crystal, system, theory, remark, E(pre-reaction complex) − E(empty glass) − E(free molecule) [eV]
a-Si:H with C_H = 10 at.% (simulation cell: H12Si108), "reaction Si-H + HCl → Si-Cl + H2 of one molecule with one Si-H bond, at one 1.49 Å bond picked for a low transition state, with the attacked Si bonded to H at 1.49, Si at 2.40, Si at 2.44 and Si at 2.47 Å, and the leaving H to 1 Si", rev-vdW-DF2 on r2SCAN+rVV10 geometries, not checked against measurements; a learned potential made the glass; some cells of the glass have a lower form, -0.46
Si40O70 model of amorphous SiOₓ with x = 1.75, "reaction Si-O + H2 → Si-H + H-O of one molecule with one Si-O bond, at one 1.63 Å bond picked as typical, with the attacked Si bonded to 3 O and 1 Si, and the leaving O to 2 Si at an angle of 144° to the bond", r2SCAN on r2SCAN+rVV10 geometries, not checked against measurements; the glass is a bond-switching model, -0.05
Hf2Si2O5N2 in the amorphous state, "reaction Si-N + HBr → Si-Br + H-N of one molecule with one Si-N bond, at one 1.78 Å bond picked for a low transition state, with the attacked Si bonded to 2 O and 2 N, and the leaving N to 1 Si and 3 Hf at angles of 98°, 112° and 136° to the bond", r2SCAN on r2SCAN+rVV10 geometries, not checked against measurements; a learned potential made the glass; other bonds change too; the search is unsure in glasses with a metal, 0.86
"borosilicate glass (Si30B8O72 model, Si:B = 15:4)", "reaction Si-O + NH3 → Si-NH2 + H-O of one molecule with one Si-O bond, at one 1.62 Å bond picked for a low transition state, with the attacked Si bonded to 4 O, and the leaving O to 1 B and 1 Si at an angle of 126° to the bond", r2SCAN on r2SCAN+rVV10 geometries, not checked against measurements; the glass is a bond-switching model, -0.03